Simulation summary

Task: estimate the r2SCAN meta-GGA result for the Ag-Hg compound Ag₇Hg₂ [P-3m1].
Answer: volume 18.7 Å³ per atom

Q: What does r2SCAN meta-GGA give for the Ti-Ga compound TiGa₃ [Pm-3m]?
A: The shear modulus is 26 GPa and the Young's modulus is 72 GPa.

Task: estimate the HSE06 hybrid DFT result for KSbO3 [Pm-3m].
Answer: calculated band gap 0.67 eV

Q: What does r2SCAN meta-GGA give for C₆InMgNb₁₂Si₄ [P-6]?
A: The density is 6.87 g/cm³, the cohesive energy is 6.61 eV/atom and the states at Fermi level is 0.334 per eV per atom.

Q: What does DFT (PBEsol) give for Nb₄SSb₄Se₃Si₈Zr₄ [P4mm]?
A: The energy of formation is -0.86 eV per atom.

Task: estimate the r2SCAN meta-GGA result for a (110)-oriented surface of Li-Ni-Bi compound LiNiBi [F-43m] (remark: on (110), with the saddle 0.39 eV below the gas).
Answer: barrier to splitting gaseous H2 in r2SCAN 0 eV

Q: What does r2SCAN meta-GGA give for L10 GaTi [P4/mmm]?
A: The energy of formation is -0.53 eV per atom.

Task: estimate the an optimally tuned hybrid (PBE-based) result for Ca₃Li₄N₆Si₂ [C2/m].
Answer: calculated excess of the least direct gap over the band gap, by the optimally tuned hybrid 0.23 eV, tuned share of exact exchange at short range 25.0 % and spread of the Wannier function that it's tuned on 1.50 Å²

Task: estimate the r²SCAN+rVV10 result for Mg₄N₂Te [Fd-3m].
Answer: shear modulus 39 GPa and Young's modulus 102 GPa

Task: estimate the r2SCAN meta-GGA result for tantalum iron cobalt antimonide (TaFe₂Co₃Sb₃) [Imm2].
Answer: volume 16.7 Å³ per atom

Q: What does r2SCAN meta-GGA give for the Pd-Zn compound Pd₂Zn₅ [Ibam]?
A: The energy of formation is -0.34 eV per atom.

Q: What does r2SCAN meta-GGA give for the Sc-Ni-Al compound ScNiAl [P-62m]?
A: The net moment is 0.00 μB per atom.